Computed values

We ran r2SCAN+rVV10 on C5H3N3OS (space group #15) and found that its quadrupole coupling size (S) is 26.8 MHz and its highest NQR line (S) is 13.8 MHz.
We ran r²SCAN on AlPdGd (space group #62) and found that its quadrupole coupling size (Pd) is 230 MHz, its highest NQR line (Pd) is 68.0 MHz, its field gradient Vzz (Al) is -1.18 ×10²¹ V/m², its field gradient's asymmetry (Al) is 0.37, its quadrupole coupling size (Al) is 4.17 MHz and its highest NQR line (Al) is 1.22 MHz.
When NiSb3 (space group #204) is calculated with r²SCAN, the quadrupole coupling size (Sb) is 132 MHz and the highest NQR line (Sb) is 35.7 MHz.
When NiAlF5 (space group Immm) is calculated with r2SCAN+U, the quadrupole coupling size (Al) is 1.91 MHz and the highest NQR line (Al) is 0.509 MHz.
We ran r²SCAN on ZrHfCS (space group #186) and found that its quadrupole coupling size (S) is 4.82 MHz and its highest NQR line (S) is 2.41 MHz.
We ran r²SCAN on MnCa2B10 (space group #55) and found that its quadrupole coupling size (Mn) is 63.5 MHz and its highest NQR line (Mn) is 18.7 MHz.
We ran r²SCAN on MgTi2CoIr2Ga2 (space group P-4m2) and found that its quadrupole coupling size (Ti) is 5.70 MHz, its highest NQR line (Ti) is 1.15 MHz, its field gradient Vzz (Co) is 1.21 ×10²¹ V/m², its field gradient's asymmetry (Co) is 0.00, its quadrupole coupling size (Co) is 12.3 MHz and its highest NQR line (Co) is 2.64 MHz.
When Co2Ba2P2N (space group #12) is calculated with r²SCAN, the quadrupole coupling size (Co) is 50.7 MHz, the highest NQR line (Co) is 10.6 MHz, the field gradient Vzz (P) is 1.89 ×10²¹ V/m², the field gradient's asymmetry (P) is 0.88, the field gradient Vzz (N) is 1.19 ×10²¹ V/m² and the field gradient's asymmetry (N) is 0.94.